Simulation summary

## HfZr5Au2Ag(100) slab (Fmm2, orthorhombic), thickness t = 6.9 Å
DFT (r2SCAN) results
surface energy per unit area: 1.83 J/m2

## MoRu(11-20) slab (P-6m2, hexagonal), thickness t = 4.1 Å
DFT (LDA) results
remark: doubtful: it includes the strain energy of another functional's geometry
surface energy per unit area: 3.14 J/m2

## NbTiN2(11-20) slab (P3m1, trigonal), thickness t = 8.0 Å
DFT-PBE results
surface energy per unit area: 1.26 J/m2

## Ba2TiNbS6(10-10) slab (P-3m1, trigonal), thickness t = 5.8 Å
DFT-PBE results
remark: doubtful: it includes the strain energy of another functional's geometry
surface energy per unit area: 0.30 J/m2

## chalcopyrite zinc tin phosphide(110) slab (I-42d, tetragonal), thickness t = 6.0 Å
MACE-MPA-0 (machine-learned potential) results
surface energy per unit area: 0.67 J/m2

## rutile germanium dioxide(001) slab, thickness t = 7.3 Å
rigid-ion Morse (force field) results
surface energy per unit area: 2.65 J/m2

## cadmium oxide (CdO) (Fm-3m, cubic), (001) surface plane, thickness t = 20.9 Å
WC results
remark: doubtful: it includes the strain energy of another functional's geometry
surface energy per unit area: 0.63 J/m2
lab value: CdO (Fm-3m): mean surface energy 0.5 J/m² (rough surface enthalpy from heat of dissolution of powder, heat of solution calorimetry)

## Ir2GaPb(11-20) slab (P-6m2, hexagonal), thickness t = 7.9 Å
DFT-PBE results
surface energy per unit area: 1.16 J/m2